Computed values

Calculations on Au2BaGeSe4 [No. 23] with r²SCAN+rVV10 yield a bulk over shear modulus of 3.28, a longitudinal sound speed of 2.63 km/s, a transverse sound speed of 1.23 km/s, a mean sound speed of 1.38 km/s, a Debye temperature of 136 K and a minimum lattice thermal conductivity of 0.31 W/(m K).